| Compound | Symmetry | System | Method | Remark | Surface formation energy [J/m²] |
|---|---|---|---|---|---|
| CoPd | R-3m | (10-11) surface, 9.1 Å film | DFT-HSE06 | doubtful: it includes the strain energy of another functional's geometry | 1.1 |
| Al5PdY3 | P-62m | (10-10) surface, film thickness 18.1 Å | MACE-MPA-0 (machine-learned potential) | - | 1.3 |
| TiGe | Cmcm | (001) surface, 16.5 Å film | DFT-r2SCAN | - | 1.5 |
| Au2Nb | P6/mmm | (10-10) surface, film thickness 8.0 Å | r2SCAN+SOC | doubtful: it includes the strain energy of another functional's geometry | 2.1 |
| STeY2 | R3m | (11-20) surface, film thickness 7.9 Å | r2SCAN+rVV10 | - | 1.2 |
| Mg2SSe | Pmmn | (100) surface, film thickness 9.4 Å | TPSS | doubtful: it includes the strain energy of another functional's geometry | 0.9 |
| AgCu2Mg | I4/mmm | (100) surface, film thickness 5.8 Å | DFT-PBEsol | - | 1.2 |
| MoRh2 | Pnma | (001) surface, film thickness 4.1 Å | PET-OMat-S (machine-learned potential) | - | 2.6 |
| N3ScY2 | Immm | (010) surface, film thickness 4.8 Å | r2SCAN+SOC | - | 1.1 |
| Ba2Pd6GaAs | R-3m | (11-20) surface, 9.9 Å film | vdW-DF3-opt2 | doubtful: it includes the strain energy of another functional's geometry | 1.1 |
| CrHf2N3 | I4/mmm | (001) surface, film thickness 13.1 Å | r2SCAN+rVV10 | doubtful: it includes the strain energy of another functional's geometry | 1.5 |
| CrB-type YGe | Cmcm | (100) surface, 6.4 Å film | DFT-PBEsol | - | 1.7 |
| Mg3TiRh4 | R-3m | (10-10) surface, 6.3 Å film | DFT (LDA) | doubtful: it includes the strain energy of another functional's geometry | 2.4 |
| CrB-type GaSc | - | (100) surface, film thickness 7.9 Å | DFT-PBEsol | - | 1.6 |
| Si4TaW | P4/mmm | (101) surface, film thickness 12.0 Å | r2SCAN+SOC | - | 2.2 |
| Cd5S3Te2 | R3m | (11-20) surface, film thickness 4.3 Å | optPBE-vdW | doubtful: it includes the strain energy of another functional's geometry | 0.3 |